Simulation summary

compound & space group & system & method & remark & result \\
\hline
Ag2Ti4O9 & C2/m & O self-interstitial, in equilibrium with the host's decomposition products & r2SCAN with HSE06 band edges & further charges may be stable & ΔE_f(q = +1) with the Fermi energy at the VBM 0.23 eV; ΔE_f(q = 0) with the Fermi energy at the VBM 1.03 eV; ΔE_f(q = -2) with the Fermi energy at the VBM 3.42 eV \\
beta′-molybdenum(VI) oxide & P21/c & O vacancy, Wyckoff site 4e at 0.21, 0.05, 0.5, growth conditions giving the lowest defect formation energy & r2SCAN with HSE06 band edges & further charges may be stable & ΔE_f(q = +2) with the Fermi energy at the VBM -3.96 eV \\
bismuth tetroxide & C2/c & Bi vacancy, 4e site (0, 0.23, 0.25), in equilibrium with the decomposition products of the host & r2SCAN with HSE06 band edges & further charges may be stable & ΔE_f(q = +3) with the Fermi energy at the VBM 0.66 eV; ΔE_f(q = +2) with the Fermi energy at the VBM 1.62 eV; ΔE_f(q = +1) with the Fermi energy at the VBM 2.97 eV; ΔE_f(q = -1) with the Fermi energy at the VBM 5.99 eV; ΔE_f(q = -2) with the Fermi energy at the VBM 7.52 eV; ΔE_f(q = -3) with the Fermi energy at the VBM 8.65 eV \\
boron thiophosphate & I222 & As atom occupying a S lattice site, at the chemical potential limit most favorable to the defect & r2SCAN+rVV10 with HSE06 band edges & - & ΔE_f(q = +1) with the Fermi energy at the VBM 1.36 eV; ΔE_f(q = 0) with the Fermi energy at the VBM 2.14 eV; ΔE_f(q = -1) with the Fermi energy at the VBM 4.28 eV \\